Computed values

## HfZrO4 in Pc, La on Zr's site, net spin 2 μB at charge +1 and 1 μB at charge 0
HISS results
remark: the same atoms are lower as another defect
mass-weighted displacement ΔQ between charge states +1 and 0: 3.07 amu^½ Å
maximum atomic displacement between charge states +1 and 0: 0.17 Å

## reaction Ta((CH3)3CN)(N(CH3)2)2(NH2)* → Ta((CH3)3CN)(N(CH3)2)2* + NH2* on N-terminated ε-TaN(10-11)
optB88-vdW//rev-vdW-DF2 results
remark: this method puts whole depositions too far uphill
ΔE_rxn (species adsorbed separately): -1.11 eV

## tetragonal P4mm PbZr0.5Ti0.5O3(001) slab between two TiN(001) contacts held at the same potential, 17 cation planes thick, ending in (Zr,Ti)O2, ordered alloy, rock-salt TiN strained to fit the film, abrupt single-domain model
spin-polarized r2SCAN+rVV10 on geometries relaxed without spin results
remark: the same calculation in r2SCAN+rVV10 missed its lab check; the electrode is strained by up to 5.5%; carriers spilled into the film in r2SCAN+rVV10, so barriers and fields reflect a pinned band edge, not the interface; includes any change in the interface's bonding
change in electron Schottky barrier height on polarization reversal (P away from minus toward the electrode): 0.50 eV

## a-InGaO (In:Ga = 1:2), Ga atom (bonded to 4 O; 3.75 Å from the defect) at an O vacancy (charge 0; the missing O was bonded to 2 In and 1 Ga; nearest metals Ga at 1.4 Å, In at 2.1 Å, In at 2.5 Å, Ga at 2.9 Å and Ga at 3.3 Å)
HSE06 on r2SCAN geometries results
remark: such values missed their lab check; a learned potential made the glass; the sign means little, as η is near 1
⁷¹Ga QCC (C_Q): 15.8 MHz

## otherwise bare NiSi(010) slab (Pnma, with b the smallest lattice parameter) carrying 28.3 F adatoms per nm², surface area of 1.13 nm² per cell
r2SCAN+rVV10 results
remark: a rebuilt layer, which a real surface needn't reach; from a provisional projection; the starting surface has a lower form
⟨ICOHP⟩ of intact Ni–Si back bonds, before modification, surface Ni sites taking up 2 added F: -2.03 eV
average Ni-Si back-bond ICOHP after surface modification (unbroken bonds, surface Ni with 2 added F): -2.41 eV

## Si(100)-(2×1):H surface (initially one H per dimer atom) with HF added at a coverage of 5.1 nm⁻², recoil ejection of SiF3 from the surface, whole SiF3 group kicked along the outward surface normal, 1 Si–Si bond to the surface, group's Si atom 1.48 Å below the topmost atom, 1.18 nm² cell, 0 K
HSE06 on r2SCAN geometries results
remark: the same calculation in r2SCAN missed its lab check on differences between elements' cohesive energies
energy cost of removing a neutral SiF3 group with both fragment and surface held rigid: 3.21 eV

## Ti in P63/mmc, No. 194, close-packed ledges of alternating A and B character on the (0001) surface plane, no reconstruction, monolayer-high
r2SCAN+rVV10 on rescaled PBEsol geometries results
remark: not checked against measurements; run without spin, though a magnetic state lies lower; fitted to a few narrow terraces
A in the step energy per length β(w) = β0 + A/w² (w = terrace width): 412 meV Å

## a free-standing (111) film of 3 cation layers cut from polar orthorhombic (Pca21) HfO2, polar axis c, with 4 × (O replaced by 2 F) on each face per 45 Å² cell
PBEsol on r2SCAN+rVV10 geometries results
remark: not checked against measurements
energy of the uncleaved crystal above the bulk monoclinic phase (space group P21/c): 60.0 meV per cation

## a-SiBCN (8 at.% H, Si28B24N54C8H10 supercell), reaction Si-C + CH3OH → Si-OCH3 + H-C of one molecule with one Si-C bond, 3 typical bonds, averaged
r2SCAN+rVV10 results
remark: barely checked against measurements; the glass is a bond-switching model; this glass's gap and easiest reactions may be those of defects; probably about 0.2 eV too low, to judge by coupled cluster on molecules; many such bonds gave no path; at some sites the attacked bond doesn't fully break; at some sites it includes the molecule's move from another atom, where it may react more easily
activation energy relative to the molecule's lowest-energy state next to the bond: 4.22 eV

## regular O atom near the interface of Al2O3 on cation-terminated In0.5Ga0.5As(001), 0.6 Å into the amorphous Al2O3 from interface 1, the upper cation-terminated (001) face of In0.5Ga0.5As against Al2O3, total charge +1, reaction: H in a bond of the channel → H on the interface's O
r²SCAN results
remark: one path at one site in one model; the bonds that change differ from those named; not checked against measurements
forward barrier height: 0.08 eV
backward barrier: 0.87 eV
ΔE = E_final − E_initial: -0.79 eV

## non-crystalline In–Ga–Zn oxide with [In]:[Ga]:[Zn] = 1:2:1, O atom (neighbours Ga at 1.85 Å (which has 4 O), Ga at 1.88 Å (4 O), Zn at 2.05 Å (5 O); 2.89 Å from the defect) at an O vacancy with one H 3.7 Å away (charge 0; as H on metal; the missing O was bonded to 1 In and 2 Ga; the metals nearest to the vacant site are In at 1.7 Å, Ga at 1.8 Å, In at 2.7 Å, Ga at 2.8 Å and Ga at 3.2 Å)
r²SCAN results
remark: not checked against measurements; a learned potential made the glass; it may ionize in a larger cell; this form is never the stable one in HSE06
¹⁷O isotropic hyperfine coupling constant: -98.0 MHz
¹⁷O hyperfine principal value (smallest in magnitude): -87.0 MHz
intermediate-magnitude principal value of the ¹⁷O hyperfine tensor: -87.0 MHz
oxygen-17 principal hyperfine parameter A of largest magnitude: -120 MHz

## surface reaction CH3OH_ads → CH3_ads + OH_ads on Ni2Al3(10-11), Al termination
r2SCAN+rVV10//rev-vdW-DF2 results
remark: not checked against measurements
ΔE_rxn (species adsorbed separately): -2.39 eV

## amorphous In-Ga oxide (In:Ga = 3:1), In atom (bonded to 6 O and 1 H; to 6 O without the defect; 2.15 Å from the defect) at interstitial H (charge -1; as H on metal; nearest metals In at 1.8 Å, In at 2.1 Å, In at 2.3 Å, In at 2.8 Å and In at 3.5 Å)
LAK on r2SCAN geometries results
remark: such values missed their lab check, which had only other elements; a learned potential made the glass; usually not the lowest form at this charge
C_Q (e²qQ/h) of ¹¹⁵In: -320 MHz

## Nb4N3 in I4/mmm, No. 139, boron trapped by the niobium vacancy, energetically preferred Nb site, 5 Nb in the coordination shell of B
PBEsol on rescaled r2SCAN geometries results
remark: not checked against measurements; a site further from the vacancy may bind it more
ZPE-uncorrected E_bind(B_i–vacancy) with attraction taken as positive: -0.11 eV
Eb(B–vacancy) for interstitial B (positive = bound, incl. r²SCAN ZPE): -0.10 eV

## NH3* + F* → NH2* + HF* on Rh(111) (11.9 F/nm² precoverage), in-plane cell area 1.01 nm²
harmonic transition-state theory on RPBE//rev-vdW-DF2 results
remark: the barrier may be too high, as the path starts above the reactants' lowest state; the saddle has no imaginary mode on a rigid slab
log10 k_fwd (s⁻¹ per site, unit coverages) at 200 °C: -0.2
log10 k_fwd (s⁻¹ per site, unit coverages) at 300 °C: 2.2
log10 k_fwd (s⁻¹ per site, unit coverages) at 400 °C: 3.9

## COH* → OH* + C* over the Si-terminated ZrSi2(021) surface, axes c < a < b
r2SCAN+rVV10//rev-vdW-DF2 results
remark: the same calculation in rev-vdW-DF2 missed its lab check
intrinsic activation energy of the surface step, from the adsorbed reactant: 0.38 eV

## amorphous In-Ga-Zn oxide (In:Ga:Zn = 1:3:2), Ga atom (with a share of the trapped electrons; neighbours O at 1.86, 1.87 and 1.89 Å; nearest metal In at 2.54 Å; 3.36 Å from the defect) at interstitial H (charge -1; as a hydroxyl; nearest metals Ga at 2.4 Å, Ga at 2.7 Å, Ga at 2.7 Å, In at 2.7 Å and In at 2.8 Å)
HSE06 on r2SCAN geometries results
remark: such values missed their lab check; a learned potential made the glass; metals trap two of the electrons, and in HSE06 such forms are almost never as stable as charge +1
⁷¹Ga QCC (C_Q): -14.3 MHz
electric-field-gradient (EFG) asymmetry η: 0.68

## missing O atom near the interface of amorphous ZrO2 with amorphous Al2O3, 1.9 Å deep in a-Al2O3, measured from interface 1
TASK results
remark: one site in one model; a metastable level in HSE06; includes a wider rearrangement of the stack; the same calculation in HSE06 missed its lab check
Et − Ev (+1/0), a-ZrO2: 3.31 eV

## bare (0001)-oriented cobalt surface, ordered monolayer of the carboxylic acid C12H24O3 (R-COOH → RCOO* + ½ H2, R = 11-hydroxyundecyl), 1-molecule cell, 3.81 molecules/nm²
rev-vdW-DF2 results
remark: this kind of calculation missed its lab check
monolayer thickness d between the uppermost atoms of the uncoated substrate and of the molecules, neglecting H: 12.7 Å

## gaseous GeH2Me, name: dihydrido(methyl)germanium
G0W0@ωB97X-D3(BJ)//ωB97X-D3(BJ) results
remark: not checked against measurements
EB of occupied level 1 (numbered from the HOMO, degenerate levels grouped): 8.3 eV
EB of occupied level 2 (numbered from the HOMO, degenerate levels grouped): 11.4 eV
EB of occupied level 3 (numbered from the HOMO, degenerate levels grouped): 11.7 eV
EB of occupied level 4 (numbered from the HOMO, degenerate levels grouped): 11.9 eV
EB of occupied level 5 (numbered from the HOMO, degenerate levels grouped): 12.2 eV
EB of occupied level 6 (numbered from the HOMO, degenerate levels grouped): 14.6 eV

## bare (111)-oriented iridium surface, N atom (in C8H20N2Si; bonded to H, C and Si, and to Ir of the surface) of reacted SiH2(NHtBu)2 (split into C8H20N2Si (on Ir) and 2 × H (on Ir)), 0.63 nm⁻² coverage
r2SCAN+rVV10 results
remark: other products may be lower
d(N–H): 1.02 Å
d(N–C): 1.51 Å
d(N–Si): 1.82 Å
N–Ir(surf) bond length: 2.22 Å
height above the topmost non-hydrogen atom of the adsorbate-free surface: 2.3 Å

## hydrogen-terminated (100) surface of Si0.5Ge0.5 (2×1 reconstruction, one H per dimer atom), reaction Si-H* + SiCl4 → Si-SiCl3* + HCl (ligand exchange on a hydrogen-ended surface), A = 1.22 nm² per surface cell
ωB97M-V//r2SCAN+rVV10 results
remark: not checked against measurements; one random arrangement of the alloy
energy of adsorption before reaction, with negative values for bound states: -0.39 eV
reaction energy with both reactants and products at infinite separation: 0.40 eV
ΔE_rxn from the separated reactants to the adsorbed products, prior to desorption: 0.23 eV
product desorption energy: 0.18 eV

## non-crystalline In–Ga–Zn oxide with [In]:[Ga]:[Zn] = 1:4:1, O atom (bonded to 1 In and 2 Ga; 3.53 Å from the defect) at an O vacancy (charge +2; the missing O was bonded to 1 In and 2 Ga; nearest metals Ga at 2.1 Å, In at 2.1 Å, Ga at 2.6 Å, Ga at 3.0 Å and In at 3.5 Å)
r²SCAN results
remark: not checked against measurements; a learned potential made the glass; without the cell's charged background, about 0.2 eV higher per unit of positive charge; with the core hole its sign may differ
initial-state O 1s core-level binding energy shift relative to the O average in the defect-free film: -0.17 eV
initial-state O 1s core-level shift (CLS) from the same atom's binding energy in the pristine structure: -0.04 eV

## cubic diamond (C), substitutional Rh impurity (Rh_C), net magnetization 1 μB (q = 0), 0 μB (q = -1)
DD-r2SCAN results
remark: the spin is unsure
(0/−) CTL above the VBM: 4.41 eV
(0/−) CTL below the CBM: 1.18 eV